{"formula": "Sc2ZrIn", "case": "thin film exposing the (100) face, t_film ≈ 13 Å, surface ∥ parent {110}_tet, Li replacing the outermost Sc", "xc": "DFT-PBEsol", "⟨d_NN⟩ [Å]": 3.016, "thickness between the outermost atoms [Å]": 11.30, "shortest interatomic distance between a substituted site and the remainder of the film [Å]": 3.045}
{"formula": "Fe2Sn13", "sg": "P-1", "case": "(100) surface, 13.6 Å thick film", "xc": "DFT-PBEsol", "⟨d_NN⟩ [Å]": 2.603, "geometric slab thickness excluding atomic radii [Å]": 12.20, "min. internuclear distance [Å]": 2.426}
{"formula": "Pd6AlSn2", "sg": "P-62m", "case": "(10-10) surface, 6.1 Å thick film", "xc": "DFT-r2SCAN", "⟨d_NN⟩ [Å]": 2.563, "geometric slab thickness excluding atomic radii [Å]": 4.296, "min. internuclear distance [Å]": 2.484}
{"formula": "IrTe5", "sg": "C2/m", "case": "(010) surface, 8.1 Å thick film", "xc": "DFT-r2SCAN", "⟨d_NN⟩ [Å]": 2.649, "geometric slab thickness excluding atomic radii [Å]": 6.532, "min. internuclear distance [Å]": 2.510}
{"formula": "Fe3CoPtNi", "sg": "P4mm", "case": "(110) surface, 3.7 Å thick film", "xc": "DFT-PBEsol", "⟨d_NN⟩ [Å]": 2.400, "geometric slab thickness excluding atomic radii [Å]": 1.922, "min. internuclear distance [Å]": 2.351}
{"formula": "Mn3Ni", "sg": "P6_3/mmc", "case": "(0001) surface, 5.9 Å thick film", "xc": "DFT-r2SCAN", "⟨d_NN⟩ [Å]": 2.458, "geometric slab thickness excluding atomic radii [Å]": 4.761, "min. internuclear distance [Å]": 2.446}
{"formula": "CrWN2", "sg": "R3m", "case": "(11-20) surface, 4.3 Å thick film", "xc": "DFT-r2SCAN", "remark": "not the ground state", "⟨d_NN⟩ [Å]": 1.974, "geometric slab thickness excluding atomic radii [Å]": 2.949, "min. internuclear distance [Å]": 1.903}
{"formula": "Ge2ZrF8", "sg": "C2/m", "case": "two-dimensional (2D) nanosheet, number of layers: 3", "xc": "r²SCAN+rVV10", "⟨d_NN⟩ [Å]": 1.950, "thickness between the outermost atoms [Å]": 12.69, "mean spacing of neighbouring layers [Å]": 4.958}
{"formula": "InGa3", "sg": "I4/mmm", "case": "(100) surface, 4.1 Å thick film", "xc": "DFT-r2SCAN", "⟨d_NN⟩ [Å]": 2.761, "geometric slab thickness excluding atomic radii [Å]": 4.294, "min. internuclear distance [Å]": 2.611}
{"formula": "Si7C", "sg": "I-42m", "case": "(100) surface, 5.2 Å thick film", "xc": "DFT-r2SCAN", "⟨d_NN⟩ [Å]": 2.081, "geometric slab thickness excluding atomic radii [Å]": 3.819, "min. internuclear distance [Å]": 1.928}
{"formula": "ZrTaCSn", "sg": "P-3m1", "case": "(11-20) surface, 8.2 Å thick film", "xc": "DFT-r2SCAN", "⟨d_NN⟩ [Å]": 2.353, "geometric slab thickness excluding atomic radii [Å]": 6.834, "min. internuclear distance [Å]": 2.086}
{"formula": "InAl3P2Sb2", "sg": "P3m1", "case": "(11-20) surface, 4.2 Å film", "xc": "DFT-HSE06", "⟨d_NN⟩ [Å]": 2.442, "geometric slab thickness excluding atomic radii [Å]": 2.877, "min. internuclear distance [Å]": 2.296}
{"formula": "Ba3Ti2O6", "sg": "I4/mmm", "case": "(101) surface, 7.8 Å thick film", "xc": "DFT-r2SCAN", "⟨d_NN⟩ [Å]": 2.131, "geometric slab thickness excluding atomic radii [Å]": 7.174, "min. internuclear distance [Å]": 1.783}
{"formula": "Y5CuTe4", "sg": "I4/m", "case": "(110) surface, 13.4 Å film", "xc": "DFT-r2SCAN", "⟨d_NN⟩ [Å]": 2.883, "geometric slab thickness excluding atomic radii [Å]": 12.51, "min. internuclear distance [Å]": 2.623}
{"formula": "AgGaSTe", "sg": "Cc", "case": "(010) surface, 12.7 Å thick film", "xc": "DFT-HSE06", "⟨d_NN⟩ [Å]": 2.445, "geometric slab thickness excluding atomic radii [Å]": 12.00, "min. internuclear distance [Å]": 2.271}
{"formula": "MgRh4Zn3", "sg": "R-3m", "case": "(11-20) surface, 8.5 Å thick film", "xc": "DFT-r2SCAN", "⟨d_NN⟩ [Å]": 2.559, "geometric slab thickness excluding atomic radii [Å]": 6.777, "min. internuclear distance [Å]": 2.522}
{"formula": "Ir5Co", "sg": "P-62m", "case": "(10-10) surface, 12.1 Å thick film", "xc": "DFT-PBEsol", "remark": "not the ground state", "⟨d_NN⟩ [Å]": 2.570, "geometric slab thickness excluding atomic radii [Å]": 10.54, "min. internuclear distance [Å]": 2.518}
{"formula": "MgGeO3", "sg": "P2_1/m", "case": "two-dimensional (2D) nanosheet, number of layers: 2", "xc": "HSE06+D3", "⟨d_NN⟩ [Å]": 1.787, "thickness between the outermost atoms [Å]": 13.75, "mean spacing of neighbouring layers [Å]": 7.486}
{"formula": "fluorite-type PtSn2", "sg": "Fm-3m", "case": "(110) surface, 11.4 Å film", "xc": "DFT-r2SCAN", "⟨d_NN⟩ [Å]": 2.738, "geometric slab thickness excluding atomic radii [Å]": 9.320, "min. internuclear distance [Å]": 2.640}
{"formula": "Ru2Si", "sg": "Pnma", "case": "(010) surface, 4.0 Å thick film", "xc": "DFT-r2SCAN", "⟨d_NN⟩ [Å]": 2.415, "geometric slab thickness excluding atomic radii [Å]": 2.360, "min. internuclear distance [Å]": 2.346}
{"formula": "NiSn4", "sg": "P4/nbm", "case": "(100) surface, 12.5 Å thick film", "xc": "DFT-PBEsol", "⟨d_NN⟩ [Å]": 2.580, "geometric slab thickness excluding atomic radii [Å]": 11.55, "min. internuclear distance [Å]": 2.513}
{"formula": "Pb6Se5Te", "sg": "P-3m1", "case": "(10-10) surface, 7.5 Å film", "xc": "DFT-r2SCAN", "⟨d_NN⟩ [Å]": 2.863, "geometric slab thickness excluding atomic radii [Å]": 6.573, "min. internuclear distance [Å]": 2.820}
{"formula": "Sc5AsSe5", "sg": "C2/m", "case": "(100) surface, 11.4 Å thick film", "xc": "DFT-r2SCAN", "⟨d_NN⟩ [Å]": 2.639, "geometric slab thickness excluding atomic radii [Å]": 9.982, "min. internuclear distance [Å]": 2.544}
{"formula": "PdNi2Zn3", "case": "thin film exposing the (110) face, ~8 Å thick, outermost Ni replaced by Mn", "xc": "DFT-PBEsol", "⟨d_NN⟩ [Å]": 2.508, "thickness between the outermost atoms [Å]": 6.428, "shortest interatomic distance between a substituted site and the remainder of the film [Å]": 2.476}